Calculated properties

Task: estimate the DFT-HSE06 result for CaGeB2O6 (C2/c).
Answer: calculated minimum direct band gap 5.98 eV

Task: estimate the DFT-HSE06 result for TlScHfSe4 (Pnma).
Answer: calculated minimum direct band gap 1.58 eV

Q: What does DFT-HSE06 give for Tl2Zn3Se4 (P-4m2)?
A: The calculated minimum direct band gap is 1.65 eV.

Q: What does DFT-HSE06 give for In2VO4(AsO4) (Amm2)?
A: The calculated minimum direct band gap is 4.32 eV.